First-principles data

DD-PBE0 on HSE06 geometries predicts that a substitutional Zn impurity next to a substitutional Zn impurity (Zn_Si–Zn_Si) in diamond cubic Si (charge -1, spin 1/2, about C2h symmetry, nucleus: Si with 4 Si at 2.34 to 2.36 Å, 2.34 Å from the atom with the most spin, mean of 4 alike) (remark: probably depends on the cell's size; the isotropic part lacks core polarization) has an A_iso(²⁹Si) of 0.76 MHz and an axial component b of the ²⁹Si hyperfine tensor (A∥ = a + 2b) of -2.30 MHz.